DFT results

With rVV10, we obtain for C13H6F4O4Se [P212121] (remark: doubtful) a mean electron effective mass of 5.27 m_e.
With GGA-PBEsol, we obtain for MnCo₂Ga₃ [P4/mmm] (at 8 GPa) a density of states within about 0.2 eV of the Fermi level of 0.428 states/eV per atom, a spin polarisation near the Fermi level of -5.80 %, a largest spin moment on one atom of 2.186 μB, a magnetocrystalline anisotropy (positive for an easy axis) of 0.075 meV/atom, a magnetocrystalline anisotropy per volume (positive for an easy axis) of 1.061 MJ/m³ and an orbital moment of the most magnetic element of 0.027 μB.